Calculated properties

[GGA-PBEsol] Ir3RuCa2Si4 in #115, Fe atom occupying a Ru lattice site (Fe_Ru), 1 in 4: substitutional energy = 0.72 eV
[PET-OMAD-S (machine-learned potential)] PdNiGe in P31m, Sn substituting for Ge (next to 6 Ni and 3 Pd), 1 in 9: substitutional energy = 0.91 eV
[r2SCAN meta-GGA] IrGe4 in P3121, Ag substituting for Ir, 1 in 6: substitutional energy = 2.73 eV
[PET-OMAD-S (machine-learned potential)] Nb2WSi3C6 in P3m1, Sn substituting for C (site 1 of 6), 1 in 24: substitutional energy = 5.36 eV
[SG4] θ-alumina in #12, Rh atom occupying an Al lattice site (Rh_Al) (6-fold site), 1 in 24: substitutional energy = 6.16 eV
[GGA-PBEsol] FeLaCN in #129, Ga atom occupying a Fe lattice site (Ga_Fe), 1 in 8 (remark: doubtful: the cells may be in different spin or electronic states, so their differences needn't come from the stated change): substitutional energy = 1.86 eV
[r2SCAN+rVV10] InPdPtLa in #187, Ag atom occupying a Pt lattice site (Ag_Pt), 1 in 8: substitutional energy = 1.25 eV
[HSE06 hybrid DFT] tetracalcium trialuminate (Ca4Al6O13) in #217, C atom occupying an Al lattice site (C_Al), 1 in 12 (remark: doubtful: it includes the strain energy of another functional's geometry): substitutional energy = 7.77 eV
[HSE06 hybrid DFT] Au3Ca4Sb in #139, Pt atom occupying an Au lattice site (Pt_Au) (14-fold site), 1 in 12: substitutional energy = -0.05 eV
[HSE06 hybrid DFT] Cd3Se2Te in #157, Ga atom occupying a Cd lattice site (Ga_Cd) (next to 4 Se), 1 in 18 (remark: doubtful: it includes the strain energy of another functional's geometry): substitutional energy = 1.22 eV
[AM05] Zn5Rh5Sr2 in #47, Ca atom occupying a Sr lattice site (Ca_Sr) (next to 12 Rh and 6 Zn), 1 in 4 (remark: doubtful: it includes the strain energy of another functional's geometry): substitutional energy = -0.02 eV
[r2SCAN meta-GGA] Rh6LaGe3As in #187, Bi atom occupying a Ge lattice site (Bi_Ge), 1 in 9: substitutional energy = 1.81 eV
[SOGGA] In2Ba3O5Se in #123, P atom occupying a Se lattice site (P_Se), 1 in 4 (remark: doubtful: it includes the strain energy of another functional's geometry): substitutional energy = 3.02 eV
[BEEF-vdW] chalcopyrite zinc germanium arsenide in #122, Pt atom occupying a Ge lattice site (Pt_Ge), 1 in 8 (remark: doubtful: it includes the strain energy of another functional's geometry): substitutional energy = 0.77 eV
[HSE06 hybrid DFT] Zr5Ge4 in #193, Hf atom occupying a Zr lattice site (Hf_Zr) (7-fold site), 1 in 20 (remark: doubtful: it includes the strain energy of another functional's geometry): substitutional energy = 0.30 eV
[GGA-PBEsol] cubic CaSiO3 perovskite in Pm-3m, Fe substituting for Si, 1 in 8 (remark: doubtful: the cell isn't fully relaxed): substitutional energy = 5.46 eV
[GAM] Sn2CuNi in #51, Zn atom occupying a Ni lattice site (Zn_Ni), 1 in 8 (remark: doubtful: it includes the strain energy of another functional's geometry): substitutional energy = 0.43 eV
[GGA-PBEsol] La2BaO4 in #227, Rb atom occupying a Ba lattice site (Rb_Ba), 1 in 4: substitutional energy = 4.38 eV
[r2SCAN meta-GGA] AlB2-type MgB2 in P6/mmm, Mo substituting for Mg, 1 in 8: substitutional energy = -0.63 eV
[GGA-PBEsol] MgCu2O3 in Pmmn, Sb substituting for Mg, 1 in 8 (remark: doubtful: two programs disagree under PBEsol): substitutional energy = 3.50 eV
[PET-OMat-S (machine-learned potential)] Cd3ZnSe2Te2 in Pmm2, In substituting for Cd (site 1 of 3), 1 in 12: substitutional energy = 0.47 eV
[mBEEF] Hf6PtGe2 in P31m, Au substituting for Pt, 1 in 6 (remark: doubtful: it includes the strain energy of another functional's geometry): substitutional energy = 1.32 eV
[r2SCAN meta-GGA] orthorhombic CuSrO2, Hf atom occupying a Cu lattice site (Hf_Cu), 1 in 8: substitutional energy = -4.97 eV
[r2SCAN+SOC] molybdenum phosphide (MoP) in #156, Y atom occupying a Mo lattice site (Y_Mo), 1 in 18 (remark: doubtful: it includes the strain energy of another functional's geometry): substitutional energy = 0.38 eV
[DFT-LDA] Hg6CdSeTe6 in #44, In atom occupying a Hg lattice site (In_Hg) (site 1 of 3), 1 in 12 (remark: doubtful: it includes the strain energy of another functional's geometry): substitutional energy = 0.19 eV
[r2SCAN meta-GGA] iridium triarsenide (IrAs3) in #204, Sb atom occupying an As lattice site (Sb_As), 1 in 24: substitutional energy = 0.48 eV
[HSE06 hybrid DFT] D022 VAl3 in I4/mmm, Cd substituting for V, 1 in 9: substitutional energy = 3.61 eV
[PET-OMAD-S (machine-learned potential)] La2ScZn3Ga4 in C222, Sn substituting for Zn (4-fold site), 1 in 9: substitutional energy = -0.54 eV
[HSE06 hybrid DFT] Cu2Ga2SeTe3 in C2, Hg substituting for Ga, 1 in 8: substitutional energy = 1.30 eV
[N12] AlRu4Nb2Ti in #166, Pb atom occupying an Al lattice site (Pb_Al), 1 in 4: substitutional energy = 3.06 eV
[PET-OMat-S (machine-learned potential)] Al4Ni2PtIr in #8, Cu atom occupying a Ni lattice site (Cu_Ni) (next to 8 Al, 4 Ir, 1 Ni and 1 Pt), 1 in 8: substitutional energy = 0.74 eV
[PET-MAD-S 1.6 (machine-learned potential)] ordered Hf0.5Ti1.5Al in #164, Pb atom occupying an Al lattice site (Pb_Al), 1 in 12: substitutional energy = 0.83 eV